## Sr4AsNTe (Cmcm)
r²SCAN+rVV10 results
gap slope with pressure: -68.8 meV/GPa
calculated gap slope with log volume: 3.19 eV
calculated least direct gap slope with log volume: 3.05 eV
hydrostatic bulk modulus: 46.4 GPa

## ferroelectric sodium nitrite
r2SCAN results
gap slope with pressure: -37.3 meV/GPa
calculated gap slope with log volume: 1.07 eV
calculated least direct gap slope with log volume: 1.00 eV
hydrostatic bulk modulus: 28.6 GPa
expt.: bulk modulus = 21.9 GPa (single crystal, diamond-anvil single-crystal XRD)

## NaCaBr3 (R-3)
r²SCAN+rVV10 results
gap slope with pressure: 119 meV/GPa
calculated gap slope with log volume: -2.80 eV
calculated least direct gap slope with log volume: -2.80 eV
hydrostatic bulk modulus: 23.6 GPa

## ordered MnTe0.75Se0.25 (P-6m2)
r2SCAN results
gap slope with pressure: -64.0 meV/GPa
calculated gap slope with log volume: 3.67 eV
calculated least direct gap slope with log volume: 2.06 eV
log moment slope with log volume: 0.25
hydrostatic bulk modulus: 57.3 GPa

## lead tetraborate (Pmn2_1)
r2SCAN results
gap slope with pressure: 16.0 meV/GPa
calculated gap slope with log volume: -2.53 eV
calculated least direct gap slope with log volume: -4.26 eV
hydrostatic bulk modulus: 159 GPa

## magnesium sulfide (R3m)
r2SCAN results
gap slope with pressure: 86.6 meV/GPa
calculated gap slope with log volume: -5.18 eV
calculated least direct gap slope with log volume: -5.18 eV
hydrostatic bulk modulus: 59.9 GPa
expt.: MgS (Fm-3m): bulk modulus = 78.9 GPa

## hexagonal dysprosium hydroxide (P6_3/m)
r2SCAN results
remark: 4f levels left out
gap slope with pressure: 30.5 meV/GPa
calculated gap slope with log volume: -2.56 eV
calculated least direct gap slope with log volume: -2.56 eV
hydrostatic bulk modulus: 83.9 GPa

## Rb4Hg3F10 (I4/mmm)
r2SCAN results
gap slope with pressure: -33.2 meV/GPa
calculated gap slope with log volume: 1.59 eV
calculated least direct gap slope with log volume: -1.78 eV
hydrostatic bulk modulus: 47.8 GPa

## Ca6Sn2O (P-3m1)
r2SCAN results
gap slope with pressure: -14.3 meV/GPa
calculated gap slope with log volume: 0.59 eV
calculated least direct gap slope with log volume: 0.51 eV
hydrostatic bulk modulus: 41.3 GPa

## ammonium aluminum carbonate hydroxide (Pnma)
r²SCAN+rVV10 results
gap slope with pressure: 163 meV/GPa
calculated gap slope with log volume: -7.14 eV
calculated least direct gap slope with log volume: -7.14 eV
hydrostatic bulk modulus: 43.7 GPa

## Ca11Si4O18S (I4/mmm)
r2SCAN results
gap slope with pressure: 26.2 meV/GPa
calculated gap slope with log volume: -2.85 eV
calculated least direct gap slope with log volume: -2.85 eV
hydrostatic bulk modulus: 109 GPa

## ZnGaON (Pmc2_1)
r2SCAN results
gap slope with pressure: 22.7 meV/GPa
calculated gap slope with log volume: -3.81 eV
calculated least direct gap slope with log volume: -3.81 eV
hydrostatic bulk modulus: 168 GPa

## Sr3Cu3(PO4)4 (C2/c)
r2SCAN results
gap slope with pressure: 8.6 meV/GPa
calculated gap slope with log volume: -0.61 eV
calculated least direct gap slope with log volume: -0.61 eV
log moment slope with log volume: 0.08
hydrostatic bulk modulus: 71.2 GPa

## GaCr3TiSe8 (R3m)
r2SCAN results
gap slope with pressure: -9.4 meV/GPa
calculated gap slope with log volume: 0.53 eV
calculated least direct gap slope with log volume: 0.53 eV
log moment slope with log volume: 0.35
hydrostatic bulk modulus: 57.1 GPa

## MgNiO2 (R-3m)
r²SCAN+U results
gap slope with pressure: 8.0 meV/GPa
calculated gap slope with log volume: -1.52 eV
calculated least direct gap slope with log volume: -1.58 eV
log moment slope with log volume: 0.00
hydrostatic bulk modulus: 189 GPa

## Ba2MgAl2Sb4 (C2/m)
r²SCAN+rVV10 results
gap slope with pressure: -42.9 meV/GPa
calculated gap slope with log volume: 1.62 eV
calculated least direct gap slope with log volume: 1.57 eV
hydrostatic bulk modulus: 37.8 GPa